formula; symmetry; system; method; remark; result
amorphous InGaZnO4 of low density (5.24 g/cm³); -; O atom (neighbours Ga at 1.85 Å (which has 4 O), Ga at 1.86 Å (4 O), In at 2.14 Å (5 O)), defect-free, quenched sample 7, 1 eV broadening, energy scale calibrated to ZnO's measured peak; r2SCAN with a full core hole; "such values missed their lab check; a learned potential made the glass"; "photon energy at which the O K-edge absorption cross section first reaches 0.25 Mb 532.28 eV; O K-edge XAS centroid (528–548 eV) 538.62 eV; energy of the 1st of 3 peaks in the oxygen K-edge X-ray absorption spectrum 536.5 eV; O K-edge XAS peak position (peak 2 of 3) 541.0 eV; energy of the 3rd of 3 peaks in the O K-edge XAS spectrum 546.3 eV"
GaSb; F-43m; substitutional O on the Sb site at the Ga-core 90° Shockley partial, Burgers vector 1/6⟨112⟩, line along ⟨110⟩, glide plane (111), core structure: glide set, with the double-period reconstruction, one defect per 17.3 Å of line; r²SCAN; "this method missed its lab check in Si; includes the potential of a charged line, which depends on the cell"; "dislocation binding energy for a Fermi level 0.07 eV above the valence band maximum, positive if attractive 1.10 eV; dislocation binding energy for a Fermi level 0.37 eV above the valence band maximum, positive if attractive 1.02 eV"
copper (111) (clean starting surface, added chlorine coverage 6.1 nm⁻²); -; recoil ejection of CuCl from the surface, kick along the outward normal to the group CuCl as a whole with ligands that it shared with its neighbours, which has 9 Cu-Cu and 2 Cl-Cu bonds to the surface and whose Cu lies 1.86 Å below the highest atom, 0.66 nm² cell at 0 K; r²SCAN; this method missed its lab check on differences between elements' cohesive energies; unrelaxed removal energy of neutral CuCl (all atoms fixed) 4.74 eV
monoclinic HfO2; P2_1/c; Ti at an interstitial site (Ti_i), charge 0, atom: O with 1 Ti at 2.06 Å and 3 Hf at 2.09 to 2.16 Å, 2.1 Å from the defect; r2SCAN ΔSCF; "such values missed their lab check; the ground state's spin is unsure"; "O 1s binding energy shift with respect to the corresponding site in the pristine bulk 0.37 eV; O 1s core-level shift with respect to the site-averaged pristine bulk value 0.13 eV; initial-state O 1s binding-energy shift with respect to the corresponding site in the pristine crystal 0.52 eV; final-state term of the O 1s CLS (referenced to the equivalent site in the defect-free bulk) -0.15 eV"